First-principles data

compound, symmetry, system, functional, remark, result
reaction Ru(chd)(CO)3* + O* → Ru(cyclo[CH2CHCHCHCHCH])(CO)3* + OH* on Ru(10-15), -, "chd: 1,3-cyclohexadiene", harmonic transition-state theory on rev-vdW-DF2, "this method missed its lab check on barriers; the barrier may be far too high, as the path may not begin at the reactant's lowest pose", "log10 of the site-normalized forward rate constant in s⁻¹ at unit coverages, 200 °C -5.1; log10 of the site-normalized forward rate constant in s⁻¹ at unit coverages, 300 °C -2.1; log10 of the site-normalized forward rate constant in s⁻¹ at unit coverages, 400 °C 0.1"
monoclinic HfO2, -, "defect pair of Cu in an interstitial position and substitutional Sn on the Hf site, charge -1, atom: O with 2 Hf at 1.97 to 2.10 Å and 1 Sn at 2.22 Å, 2.2 Å from the defect", HSE06 ΔSCF on r2SCAN geometries, such values missed their lab check, ΔEB(O 1s) relative to the same site in the perfect lattice -0.86 eV; O 1s core-level binding energy shift relative to the average over O sites in the perfect crystal -1.12 eV
the reaction Si2Cl6* → 2 SiCl3* on Si-terminated PtSi(011) (axes b < a < c) precovered with 3.8 PF3 per nm², -, 1.58 nm² cell, rev-vdW-DF2, "this method missed its lab check on clean surfaces' barriers; the layer has a lower arrangement that the search missed; the surface itself rearranges; only an estimate, as no saddle converged", reaction barrier measured from the adsorbed reactant 1.06 eV; transition-state energy relative to the gas-phase reactant 0.60 eV
a-InGaZnO4 (cooling rate 3 K/ps), -, "O atom (bonded to 1 In, 1 Ga and 1 Zn at 1.81 to 2.03 Å), defect-free, melt-quenched sample 6", r2SCAN with semicore states, such values missed their lab check; a learned potential made the glass, nuclear quadrupole coupling constant C_Q of ¹⁷O 4.89 MHz
4H-SiC, -, "substitutional Fe on the Si site, 4H, Si(h) site, charge state +2, 2 unpaired electrons", r2SCAN + T-matrix, not checked against measurements; the defect's scattering is probably a little low; a charged defect's resonance can depend on the cell's size; leaves out scattering by the defect's spin or reorientation, "lowest resonance frequency in phonon scattering from the phase shifts, including broad resonances 7.1 THz"
(101)-oriented alpha-cristobalite SiO2 with 4.9 Q3 Si-OH surface sites per nm², -, "band of the bend of OH bonded to Si (mixed with the motion of the slab's own bonds; the lower in wavenumber of 2 such; one mode per cell) at the reacting site after the step Mo(CO)6 → Mo(CO)5* + CO, cell area 1.6 nm²", rev-vdW-DF2, "such values missed their lab check in r2SCAN+rVV10; the product may have lower forms; less sure, as it couples to atoms that were held", harmonic wavenumber 813 cm^-1
"bare Ge(100), with buckled dimers (p(2×2))", -, "C atom (bonded to 3 H and Al; one of 2 alike) of intact adsorbed AlMe3, coverage 0.78 per nm²", HSE06 ΔSCF on r2SCAN+rVV10 geometries, "not checked against measurements; at best metastable, as a reacted form is lower", ΔEB(C 1s) relative to gaseous Me3Al (reference C bound to 3 H and Al) -1.18 eV
reaction Ni(dmap)2(g) + 5 AlH3(N(CH3)3)(g) → NiAl3(s) + 2 AlH2(dmap)(g) + 5 N(CH3)3(g) + 11/2 H2(g), -, dmap: 1-dimethylamino-2-propoxide, RPBE//rev-vdW-DF2, "this method missed its lab check, putting depositions too far uphill", "electronic energy change of the reaction, ΔE -5.01 eV; free energy of reaction, ΔGr, at 200 °C and a partial pressure of 1 bar for each gas -9.27 eV; free energy of reaction, ΔGr, at 300 °C and a partial pressure of 1 bar for each gas -10.09 eV; free energy of reaction, ΔGr, at 400 °C and a partial pressure of 1 bar for each gas -10.91 eV"
V_O with added N near the a-HfO2/a-In2O3 interface, -, 1.0 angstroms inside the HfO2 (amorphous) from interface 1, TASK, one site in one model; a metastable level in HSE06; the defect moves or rebonds away from this site; includes a wider rearrangement of the stack; the same calculation in HSE06 missed its lab check, (+4/+3) charge transition level above the VBM of amorphous In2O3 1.32 eV
H interstitial near the amorphous HfO2/amorphous SiO2 interface, -, "0.8 Å from interface 1 in a-HfO2, bonded to 1 O for q = +1 and to 2 Hf for q = -1", TASK, "one site in one model; a metastable level in HSE06; the H stays a proton, with its electrons on the stack's own atoms; the same calculation in HSE06 missed its lab check", (+1/0) charge transition level above the VBM of amorphous HfO2 4.91 eV; (0/-1) charge transition level above the VBM of amorphous HfO2 1.51 eV
Si/Ti-terminated Ti5Si3(0001) with one Si atom 5.1 Å below the surface replaced by Ag, -, -, rev-vdW-DF2, -, height of the silver atom over the uppermost atoms of the pristine surface -5.08 angstrom; off-site displacement of Ag 0.06 angstrom; distance between Ag and the closest Ti atom 2.64 angstrom; distance between Ag and the closest Si atom 2.91 angstrom; q_Bader(Ag) -1.47 e; Δr_max (host atoms) 0.13 angstrom
amorphous In-Ga-Zn oxide (In:Ga:Zn = 2:3:1), -, "O atom (bonded to 1 In and 2 Ga; to 2 In and 1 Ga without the defect; 3.29 Å from the defect) at an O vacancy holding two H (charge +2; as one H on metal and a hydroxyl; the missing O was bonded to 2 In and 2 Ga; nearest metals Ga at 1.9 Å, Ga at 2.4 Å, In at 2.5 Å, In at 3.0 Å and In at 3.4 Å)", LAK on r2SCAN geometries, such values missed their lab check; a learned potential made the glass, nuclear quadrupole coupling constant C_Q of ¹⁷O 4.39 MHz
hexagonal GeO2, -, "defect pair of substitutional Si on the Ge site and substitutional Hf on the Ge site, charge +1, spin 1/2, about C1 symmetry, nucleus: Ge with 4 O at 1.73 to 1.76 Å, 3.48 Å from the atom with the most spin", DD-PBE0 on HSE06 geometries, "HSE06, which gave the structure, may spread the hole too far", ⁷³Ge quadrupolar coupling constant -27.6 MHz; Voronoi spin population of the atom -0.002 electrons
"V-doped Ge (Fd-3m, 3.4×10²⁰ cm⁻³, 0.781 at.% substitutional V)", -, "periodically repeated neutral dopants, lattice constants fixed at the undoped r2SCAN values, no SOC, L-point conduction band edge", r²SCAN, not checked against measurements, "scattering potential of the dopant for valence band holes (product of cell volume and r.m.s. matrix element, wave vector change 0.48 Å⁻¹, 0.28 eV from the band edge) 56 eV Å³"
Al3Nb, I4/mmm, "D0₂₂, [111] uniaxial-stress tension (transverse and shear stresses zero)", r²SCAN, not checked against measurements; in r2SCAN an instability sets in before the peak, critical engineering strain εc at peak tensile stress 20 %
polar orthorhombic (Pca21) Hf0.5Zr0.5O2 with Gd on 12.5% of the cation sites and F on 6.25% of the anion sites, -, "cell relaxed to zero stress, single Hf14Zr14Gd4O60F4 SQS, all units switched together via the tetragonal structure", HSE06 on r2SCAN+rVV10 geometries, the tetragonal structure is distorted; 4f levels left out, calculated band gap Eg (at the transition state) 5.75 eV